Task: estimate the AM05 result for HfZr3O8 [Pm-3m].
Answer: calculated smallest direct gap 3.363 eV

Task: estimate the HSE06@PBE result for Mg2Hg2OF6 [Pmmn].
Answer: calculated smallest direct gap 3.625 eV